{"formula": "tetragonal Cs2MoOF5", "sg": "#107", "case": "-3.6% biaxial strain in (001), no Poisson relaxation", "xc": "TASK", "maximum site-projected spin moment [Bohr magnetons]": 0.971}
{"formula": "Pb2Fe2OS2F2", "sg": "I4/mmm", "case": "at 2 GPa", "xc": "HISS", "maximum site-projected spin moment [Bohr magnetons]": 3.497}
{"formula": "monoclinic VSeBr", "sg": "#11", "xc": "r²SCAN+D3(BJ)", "maximum site-projected spin moment [Bohr magnetons]": 1.962}
{"formula": "trigonal V3ZrS5Te3", "sg": "#156", "case": "keeping the Hf3ZrS5Te3 lattice", "xc": "HSE12s", "maximum site-projected spin moment [Bohr magnetons]": 1.932}
{"formula": "rhombohedral GdCuO2", "sg": "#166", "xc": "optB88-vdW+U", "maximum site-projected spin moment [Bohr magnetons]": 6.831}
{"formula": "monoclinic NiAl2S4", "sg": "#12", "case": "keeping the NiGa2S4 lattice", "xc": "PBEsol+U+SOC", "maximum site-projected spin moment [Bohr magnetons]": 1.532, "maximum magnitude of the site-projected orbital moment [Bohr magnetons]": 0.156}
{"formula": "rhombohedral La6IrO12", "sg": "#148", "case": "uniaxially strained by +2.4% along [0001]", "xc": "MGGAC", "maximum site-projected spin moment [Bohr magnetons]": 0.570}
{"formula": "SrMnF6", "sg": "R-3m", "xc": "LDA+U", "maximum site-projected spin moment [Bohr magnetons]": 2.869}
{"formula": "MgVO3", "sg": "Cmcm", "case": "-3% uniaxial strain along [001], other dimensions held", "xc": "AM05", "maximum site-projected spin moment [Bohr magnetons]": 0.969}
{"formula": "trigonal HfVPtS6", "sg": "#156", "xc": "PBEsol+SOC", "maximum site-projected spin moment [Bohr magnetons]": 1.150, "maximum magnitude of the site-projected orbital moment [Bohr magnetons]": 0.016}
{"formula": "Cu2CoI4", "sg": "I-42m", "xc": "DFT (LDA)", "maximum site-projected spin moment [Bohr magnetons]": 2.151}
{"formula": "VMoF6", "sg": "R-3", "xc": "AM05", "maximum site-projected spin moment [Bohr magnetons]": 2.476}
{"formula": "Ba2IrNiO6", "sg": "I4/mmm", "case": "on the lattice of Sr2IrNiO6", "xc": "DFT-r2SCAN", "maximum site-projected spin moment [Bohr magnetons]": 1.768}
{"formula": "cubic Rb2NbMnF6", "sg": "#225", "xc": "TPSSh", "maximum site-projected spin moment [Bohr magnetons]": 4.602}
{"formula": "monoclinic Ni2Cl5F3", "sg": "#8", "xc": "DFT-r2SCAN", "remark": "not the ground state; doubtful", "maximum site-projected spin moment [Bohr magnetons]": 1.595}
{"formula": "trigonal CoCu2In2", "sg": "#156", "xc": "WC", "remark": "doubtful", "maximum site-projected spin moment [Bohr magnetons]": 0.425}